Calculated properties

r2SCAN+SOC gives monoclinic BaYAlTe₄ (P2₁/m) a valence spin splitting of 0.00 meV, a valence spin splitting coefficient α of 0.00 eV Å, a conduction spin splitting of 0.00 meV and a conduction spin splitting coefficient α of 0.00 eV Å.
DFT-r2SCAN gives Y3Fe7Si2 (R-3m) a field gradient Vzz (Si) of -3.44 ×10²¹ V/m² and a field gradient's asymmetry (Si) of 0.00.
DFT-r2SCAN gives rhombohedral CaLa₂BiO₆ (R3) a volume of 16.0 Å³/atom.
DFT-r2SCAN predicts that monoclinic Sr₂SnGe (P2₁/m) has a formation energy of -0.74 eV/atom.
DFT-r2SCAN predicts that V5MoRu2 (I4/mmm) has a shear modulus of 108 GPa, a Young's modulus of 284 GPa, a Poisson ratio of 0.31, a density of 8.52 g/cm³, a hydrostatic bulk modulus of 250 GPa and a universal anisotropy index of 0.46.
DFT-r2SCAN predicts that triclinic Tl₂MnInO₆ (P1) has a formation energy of -1.33 eV/atom.
r2SCAN+U gives rhombohedral Ce₂SF₄ (R3̄m) a mean Bader basin volume (Ce) of 17.3 Å³, a mean Bader basin volume (S) of 28.5 Å³ and a mean Bader basin volume (F) of 11.8 Å³.
DFT-r2SCAN predicts that Na2PuO4 (Pbam) has a magnetic moment of 0.29 μB/atom.
r2SCAN+U gives triclinic Cr₅(PO₄)₄ (P1̄) an elastic constant (C45) of 1.3 GPa, an elastic constant (C46) of -6.4 GPa and an elastic constant (C56) of 5.2 GPa.
DFT-r2SCAN predicts that rhombohedral Li₃SrVN₃ (R3̄) has a mean Bader basin volume (Li) of 3.1 Å³, a mean Bader basin volume (Sr) of 17.4 Å³, a mean Bader basin volume (V) of 10.9 Å³ and a mean Bader basin volume (N) of 19.5 Å³.
DFT-r2SCAN predicts that tetragonal Ba₂IrPt₃Sb₄ (P4̄m2) has a plasma frequency of 4.03 eV, a rms Fermi velocity of 5.17 ×10⁵ m/s, a resistivity times mean free path of 16.9 ×10⁻¹⁶ Ω m², a lowest plasma frequency of 1.85 eV, a highest plasma frequency of 4.76 eV and a resistivity times mean free path along best axis of 12.1 ×10⁻¹⁶ Ω m².
DFT-r2SCAN predicts that monoclinic Eu₂CmTaO₆ (P2₁/c) has an electrons per atom (filled shells, Eu 5d) of 0.8, a band centre from the valence band top (filled shells, Eu 5d) of -5.77 eV, an electrons per atom (filled shells, Eu 4f) of 6.9, a band centre from the valence band top (filled shells, Eu 4f) of -0.12 eV, an electrons per atom (filled shells, Cm 6d) of 1.2 and a band centre from the valence band top (filled shells, Cm 6d) of -6.06 eV.